Formula	Symmetry	System	Theory	Remark	Result
SrCoGe2O6	C2/c	-	r2SCAN	-	net magnetization 0.00 μ_B/atom
Ti6BN3	P21/m	-	r2SCAN	-	calculated density 4.96 g/cm³; energy relative to the most stable decomposition products 98 meV atom⁻¹; cohesive energy 6.22 eV atom⁻¹; Fermi-level density of states 0.48 per eV per atom
TiWSi(1 1 2) surface	Pnma	-	r2SCAN	-	work function φ 4.42 eV
MgCd16Be7O24	Pm	-	r²SCANh	-	volume per atom 12.3 Å³ per atom
Sc2ZrN3	Immm	H(i)	r2SCAN	-	H binding energy (one added atom) -1.59 eV; V(host + one H atom) − V(host) 2.9 Å^3; change in total magnetization of the cell upon insertion of one H atom 0.00 μ_B
Mg15SnGe8Si8N32	P1	-	r²SCANh	-	theoretical Eg (with SOC) 1.73 eV; calculated density 4.03 g/cm³; energy relative to the most stable decomposition products 103 meV atom⁻¹
Ba3Bi2(PO4)4(3 1 0) surface	C2/c	-	r2SCAN	-	E_surf 0.54 J/m²
CdZn4Se4S	Imm2	-	r2SCAN	-	calculated density 5.17 g/cm³; energy relative to the most stable decomposition products 13 meV atom⁻¹; cohesive energy 2.85 eV atom⁻¹
BiSe2 (bismuth diselenide)	C2/m	(3 1 -2) slab	r²SCAN+rVV10	-	E_surf 0.45 J/m²
TiFe6Ge6(10-11) surface	P6/mmm	-	r2SCAN	-	E_surf 1.44 J/m²
Ca2PuRu2	I4/mmm	-	r2SCAN	-	formation energy -0.06 eV atom⁻¹
Hf4TaN4	I4/m	(001) surface	r2SCAN	on (001), with the saddle 1.91 eV below the gas	r2SCAN activation energy for N2 dissociation from the gas phase 0.00 eV